formula & system & functional & remark & Bader charge of the nearer half of the electrode [e/nm²] & mean Bader charge of the film's outermost N [e] \\
\hline
wurtzite GaN(0001) capacitor with short-circuited Nb(110) electrodes & 8 cation planes thick, bcc Nb strained to fit the film, single domain, at the interface that the polarization points away from & r²SCAN+rVV10 & not checked against measurements; an electrode reconstructed; an interface reacted & 13.30 & -1.62 \\